Simulation summary

CrIn$_{3}$O$_{6}$ (Ia$\bar{3}$, #206), double counting: following, bands: r2scan, kelvin: 600, wavelength: 633 | r²SCAN+DMFT at 600 K with no U on the anions | R(633 nm) from DMFT 16 % | DMFT absorption coefficient at 633 nm 0.4 per μm | photon energy at which an insulator's DMFT absorption coefficient reaches 5 μm⁻¹ 2.9 eV | solar absorptance α$_{s}$ of the 200 nm insulating film (DMFT) 15 %
O$_{4}$RuSr (I4$_{1}$/a, #88), double counting: following, bands: r2scan, kelvin: 600, wavelength: 633 | r²SCAN+DMFT at 600 K with a U on the anions | R(633 nm) from DMFT 13 % | DMFT absorption coefficient at 633 nm 0.1 per μm | photon energy at which an insulator's DMFT absorption coefficient reaches 5 μm⁻¹ 0.8 eV | solar absorptance α$_{s}$ of the 200 nm insulating film (DMFT) 27 %
hexagonal perovskite Ba$_{3}$MgO$_{9}$Ru$_{2}$, double counting: following, bands: r2scan, kelvin: 600, wavelength: 633 | r²SCAN+DMFT at 600 K with a U on the anions | R(633 nm) from DMFT 10 % | DMFT absorption coefficient at 633 nm 0.8 per μm | photon energy at which an insulator's DMFT absorption coefficient reaches 5 μm⁻¹ 1.0 eV | solar absorptance α$_{s}$ of the 200 nm insulating film (DMFT) 49 %
F$_{6}$NiRu (R$\bar{3}$, #148), double counting: following, bands: r2scan, kelvin: 1000, wavelength: 633 | r²SCAN+DMFT at 1000 K with no U on the anions | R(633 nm) from DMFT 8 % | DMFT absorption coefficient at 633 nm 1.2 per μm | photon energy at which an insulator's DMFT absorption coefficient reaches 5 μm⁻¹ 3.2 eV | solar absorptance α$_{s}$ of the 200 nm insulating film (DMFT) 21.8 %